{"compound": "Cd3Zn2O5", "space_group": "R-3m", "system": "+1% uniaxial strain along [0001]", "method": "r2SCAN", "volume per atom [A^3/atom]": 11.7}
{"compound": "Ta2W2Mo3", "space_group": "C2/m", "system": "-1.6% biaxial strain in the (001) plane", "method": "EAM (force field)", "volume per atom [A^3/atom]": 16.0}
{"compound": "tetragonal TlZnYC2", "space_group": "P-4m2", "method": "PBE", "volume per atom [A^3/atom]": 19.2}
{"compound": "tetragonal TiSnBa2O6", "space_group": "P4/mmm", "system": "+1% axial strain in the [100] direction", "method": "rigid-ion Morse (force field)", "volume per atom [A^3/atom]": 13.5}